First-principles data

N/Mo(211) with 1.0 N atoms nm⁻² adsorbed on the originally clean surface (0.97 nm² slab cell) was studied in r²SCAN+rVV10 (remark: r2SCAN+rVV10's magnetism here may be an artefact; this method missed its lab check on level shifts), where its work function equals 4.27 eV and its change in work function from the unmodified surface equals 0.08 eV. Within PBEsol on rescaled r²SCAN geometries, a freestanding 1.1 nm (100) film of copper dialuminide (#140) (atomic layers: 11, termination: Al on both faces, as-cut spacing to next Al layer: 1.09 Å, adsorbate: ordered F on top face, coverage: 3.5 atoms/nm²) (remark: this method missed its lab check on elements' work functions; partly reconstructed from the ideal cut) is found to have a work function (mean of the top and bottom faces) of 4.90 eV. Within RPBE//r²SCAN+rVV10, initially bare Au(100), after adsorbing 8.9 S per nm² (1.34 nm² cell) (remark: a rebuilt layer, which a real surface needn't reach; r2SCAN+rVV10 missed its lab check on level shifts) is found to have a work function of 5.50 eV and a change in work function from the unmodified surface of 0.65 eV. A freestanding 2.25 nm (010) film of titanium disilicide (#63) (16 atomic layers, Si termination top and bottom, bulk-truncated d12(Si–Ti) = 1.99 Å) was studied in PBEsol on rescaled r²SCAN geometries (remark: this method missed its lab check on elements' work functions), where its work function equals 5.18 eV. O/Rh(111) with 5.4 O atoms nm⁻² adsorbed on the originally clean surface (0.75 nm² slab cell) was studied in RPBE//r²SCAN+rVV10 (remark: r2SCAN+rVV10 missed its lab check on level shifts; r2SCAN+rVV10's magnetism here may be an artefact), where its work function equals 5.61 eV and its change in work function from the unmodified surface equals 0.62 eV. Within RPBE//r²SCAN+rVV10, initially bare NiSi(010), in the setting Pnma, whose b is the shortest axis, after adsorbing 3.5 N per nm² (1.13 nm² cell) (remark: a rebuilt layer, which a real surface needn't reach; the starting surface has a lower form) is found to have a work function of 4.57 eV and a change in work function from the unmodified surface of 0.02 eV. NO adlayer on the Ir(100) surface (slab cell with a surface area of 1.19 nm²) was studied in rev-vdW-DF2, where its work function (11.8 per nm²) equals 6.09 eV, its mean Bader charge per adsorbate (11.8 per nm²) equals -0.36 e, its work function (13.4 per nm²) equals 6.26 eV and its mean Bader charge per adsorbate (13.4 per nm²) equals -0.37 e. A freestanding 4.09 nm (110) film of tungsten disilicide (#139) (18-layer slab) was studied in DFT-r2SCAN (remark: this method missed its lab check on elements' work functions), where its work function equals 4.20 eV. Within DFT-r2SCAN, a freestanding 3.05 nm (101̄0) film of tantalum nitride (#187) (thickness: 24 atomic layers, surfaces: nonequivalent, top termination: Ta) (remark: this method missed its lab check on elements' work functions) is found to have a work function (mean of the top and bottom faces) of 5.51 eV.